Computed values

non-crystalline N57.14Si42.86, substitutional As on the N site | HSE06 hybrid DFT (remark: this method failed its lab check in oxides; a learned potential made the glass; the carrier often lies away from the defect) | standard deviation over sites of the transition level above valence band (0/-1): 0.52 eV
non-crystalline O66.67Zr33.33, substitutional C on the Zr site | HSE06 hybrid DFT (remark: this method failed its lab check; a learned potential made the glass) | standard deviation over sites of the transition level above valence band (0/-2): 0.11 eV